{"compound": "NaCrF6(001) surface", "space_group": "#225", "system": "thickness t = 4.1 Å", "method": "DFT-LDA", "magnetization M [μB/atom]": 0.12}
{"compound": "Ti6Co5Ir", "space_group": "#71", "method": "SOGGA", "magnetization M [μB/atom]": 0.40}
{"compound": "VGeSb", "system": "(100) thin film, with a thickness of about 7 Å, orientation given in the ordered crystal's own axes", "method": "r2SCAN meta-GGA", "magnetization M [μB/atom]": 0.34}
{"compound": "Co3Ni", "space_group": "#187", "method": "r2SCAN meta-GGA", "magnetization M [μB/atom]": 1.53}
{"compound": "Li3CeBi2", "space_group": "#12", "method": "HISS", "magnetization M [μB/atom]": 0.17}
{"compound": "Fe5Rh3", "space_group": "Im-3m", "method": "HSE06 hybrid DFT", "magnetization M [μB/atom]": 2.38}
{"compound": "Ta2MnRu3", "space_group": "#123", "method": "MS-PBEl", "magnetization M [μB/atom]": 0.75}
{"compound": "Mg2MnSe3(100) surface", "space_group": "#44", "system": "thickness t = 8.4 Å", "method": "HSE06 hybrid DFT", "remark": "not the ground state", "magnetization M [μB/atom]": 0.83}
{"compound": "MnRh2Pd6", "space_group": "C2/m", "method": "DFT (PBEsol)", "remark": "not the ground state", "magnetization M [μB/atom]": 0.39}
{"compound": "CoPt2Cu4(010) surface", "space_group": "#71", "system": "thickness t = 3.6 Å", "method": "r2SCAN meta-GGA", "magnetization M [μB/atom]": 0.37}
{"compound": "Ir6NiGa5(001) surface", "space_group": "#71", "system": "thickness t = 12.7 Å", "method": "HSE06 hybrid DFT", "magnetization M [μB/atom]": 0.16}
{"compound": "WMn2Al(110) surface", "space_group": "#225", "system": "thickness t = 6.2 Å", "method": "r2SCAN meta-GGA", "magnetization M [μB/atom]": 1.00}